{"formula": "dissociation of adsorbed IrF₆ into adsorbed IrF₅ and F on B-precovered Ir(211) (3.7 B atoms per nm²)", "case": "A = 1.09 nm²", "xc": "rev-vdW-DF2", "remark": "this method missed its lab check on clean surfaces' barriers; the clean surface was searched harder than the layer; the clean surface's value is doubtful; further bonds break past the saddle", "energy of the transition state less that on the clean surface, both relative to the gas [eV]": -1.20}
{"formula": "reaction Rh(acac)(cod)* → Rh(cod)* + acac* on Rh(111) precovered with 10.2 Si per nm²", "case": "1.57 nm² cell, acac: acetylacetonate, cod: 1,5-cyclooctadiene", "xc": "rev-vdW-DF2", "remark": "this method missed its lab check on clean surfaces' barriers; only an estimate, as no saddle converged; it binds differently on the clean surface; the clean surface's value is doubtful", "energy of the transition state less that on the clean surface, both relative to the gas [eV]": -1.05}